First-principles data

ordered Hf0.5Ti1.5As in #107 was studied in r2SCAN, where its bare conduction-electron plasma energy Ep equals 3.62 eV, its lowest of the three principal unscreened plasma energies equals 2.15 eV, its lowest-energy plasmon equals 19.34 eV, its plasmonic FOM (−Re ε/Im ε) at 633 nm equals 0.10, its fraction of incident sunlight absorbed by an opaque specimen equals 44 % and its T_lum (film thickness 10 nm) equals 28 %.